{"formula": "RuAl", "sg": "Pm-3m", "case": "(2 2 -1) surface, unreconstructed, vicinal to (110), lowest-energy edge termination in PBEsol at midway chemical potentials, whose least coordinated atom is Al with 7 neighbours, with 0.5 more Al atoms per period than the crystal and its terraces would have", "xc": "DFT (PBEsol)", "remark": "not checked against measurements", "surface energy (chemical potentials midway between the pure elements' limits) [J/m²]": 2.50}
{"formula": "ethylenediamine-assisted reaction Si(OSiH3)2F-OSiH3 + H2O (aq, Si-O cleavage, SiO2 cluster model)", "case": "3 extra explicit H2O, [etchant] = 1 M, associative pathway", "xc": "LC-ωPBE-D3(BJ)/SMD//B3LYP-D4", "remark": "this method missed its lab check", "Gibbs energy of the reactant complex relative to the separated reactants (25 °C) [kJ/mol]": 34.7, "Gibbs energy of the first transition state relative to the separated reactants (Si-O forms and H transfer, 25 °C) [kJ/mol]": 42.6, "Gibbs energy of the first intermediate relative to the separated reactants (adduct, 25 °C) [kJ/mol]": -9.5, "Gibbs energy of the second intermediate relative to the separated reactants (adduct, 25 °C) [kJ/mol]": 12.2, "Gibbs energy of the third transition state relative to the separated reactants (Si-O breaks, 25 °C) [kJ/mol]": 29.2, "Gibbs energy of the product complex relative to the separated reactants (25 °C) [kJ/mol]": -0.3}
{"formula": "clean amorphous HfO2 surface", "case": "surface O atom (bonded to 2 Hf; 0.5 Å below the surface's top heavy atom; one of 2 alike)", "xc": "HSE06 ΔSCF on r²SCAN+rVV10 geometries", "remark": "its lab check passed, but had no case like this; one small patch, and a learned potential made the glass", "core-level O 1s binding energy (from the vacuum level, calibrated to one measured line) [eV]": 534.52, "core-level O 1s binding-energy shift (relative to the substrate's own line) [eV]": -1.10}
{"formula": "pair of neutral K and Ge atoms in vacuum", "case": "lowest state found, E(AB) − E(A) − E(B)", "xc": "scalar-relativistic Hartree-Fock", "remark": "not checked against measurements", "interaction energy (1.1 Å apart) [eV]": 74.81, "interaction energy (1.2 Å apart) [eV]": 51.13, "interaction energy (1.3 Å apart) [eV]": 35.23, "interaction energy (1.4 Å apart) [eV]": 24.64, "interaction energy (1.5 Å apart) [eV]": 17.55, "interaction energy (1.6 Å apart) [eV]": 12.74}
{"formula": "acid hydrolysis of the Si–O bond in the SiO2 cluster model SiF3-OSi(OH)2F by aqueous H3O⁺", "case": "3 extra explicit H2O, [etchant] = 1 M, associative pathway", "xc": "ωB97M-V/C-PCM//B3LYP-D4", "remark": "this method missed its lab check; probably too high, as the hydronium must stay beside the bond", "Gibbs energy barrier at 25 °C (largest rise from the reactants or any minimum reached first) [kJ/mol]": 89.2, "log10 of the Eyring rate per bond in s⁻¹ (25 °C, 1 mol/L of etchant)": -2.8}
{"formula": "SiClCH3(ads) on Ir(111)", "xc": "rev-vdW-DF2", "shortest bond from adsorbate Si to surface Ir [Å]": 2.33, "shortest bond from adsorbate Cl to surface Ir [Å]": 2.53, "C-H bond length within the adsorbate [Å]": 1.10, "C-Si bond length within the adsorbate [Å]": 1.87, "Si-Cl bond length within the adsorbate [Å]": 2.22}
{"formula": "elementary step Ta(NH2)F4* → Ta(HF)(NH)F3* on the N termination of ε-TaN(10-11)", "xc": "harmonic transition-state theory on optB88-vdW//rev-vdW-DF2", "remark": "the same calculation in rev-vdW-DF2 missed its lab check on barriers", "log10 of the forward rate constant in s⁻¹ (200 °C)": -2.9, "log10 of the forward rate constant in s⁻¹ (300 °C)": 0.0, "log10 of the forward rate constant in s⁻¹ (400 °C)": 2.1, "log10 of the backward rate constant in s⁻¹ (300 °C)": 6.3}
{"formula": "gaseous LaCp3(PH3)", "xc": "PBE0-D3(BJ)", "dipole moment [D]": 2.59, "HOMO energy [eV]": -5.78, "calculated HOMO-LUMO gap [eV]": 5.13, "zero-point energy [kJ/mol]": 726.8, "standard entropy at 298 K [J/(mol K)]": 572, "harmonic wavenumber of the strongest infrared band [cm-1]": 779}
{"formula": "low-density a-InGaZnO4 (ρ = 4.75 g/cm³)", "case": "metal with a share of the trapped electrons at an O vacancy (charge 0)", "xc": "LAK on r²SCAN geometries", "remark": "such values missed their lab check; a learned potential made the glass; some sites aren't minima in HSE06; some sites include a lasting rearrangement of the glass", "size of the quadrupole coupling C_Q of ⁷¹Ga (mean over 16 sites where that is Ga) [MHz]": 18.7, "size of the quadrupole coupling C_Q of ⁷¹Ga (lowest of 16 sites where that is Ga) [MHz]": 9.8, "size of the quadrupole coupling C_Q of ⁷¹Ga (highest of 16 sites where that is Ga) [MHz]": 27.6, "scatter (1σ) of the size of the quadrupole coupling C_Q of ⁷¹Ga (over 16 sites where that is Ga) [MHz]": 6.6}
{"formula": "H-terminated Si0.5Ge0.5(100)-(2×1) (one H per dimer atom)", "case": "surface Si atom (bonded to H, Si and Ge, and to Br of the adsorbate; level with the adsorbate-free surface's top heavy atom) beside reacted Br2 (split into Br (on Ge) and Br (on Si)), adsorbate coverage of 0.82 per nm²", "xc": "r²SCAN+rVV10", "remark": "one random arrangement of the alloy; other products may be lower", "bond length Si-H [Å]": 1.49, "bond length Si-Si [Å]": 2.36, "bond length Si-Ge [Å]": 2.40, "bond length Si-Br (to the adsorbate) [Å]": 2.24}
{"formula": "the gas-phase ion-pair formation e⁻ + InH(OH)2 → In(OH)2⁺ + H⁻ + e⁻", "xc": "ωB97M-V//ωB97X-D3(BJ)", "remark": "not checked against measurements", "thermochemical threshold energy at 0 K [eV]": 9.86}
{"formula": "amorphous Al2O3 film surface with an areal OH density of 7.2/nm²", "case": "reaction C2H3O2* + H2O → AcOH + OH* at a full inhibitor layer of acetic acid (bound by AcOH + OH* → C2H3O2* + H2O; 5.4 per nm²), surface cell area 1.11 nm², p = 10 Pa", "xc": "transition-state theory on ωB97M-V//r²SCAN+rVV10", "remark": "r2SCAN+rVV10 missed its lab check on layers' densities and losses; one patch of a glass that a learned potential made; the slab has a lower form; with estimated vibrations", "Arrhenius activation energy of desorption of the gaseous product (250 °C) [eV]": 0.75, "log10 of the rate constant of desorption of the gaseous product in s⁻¹ (250 °C)": 11.9}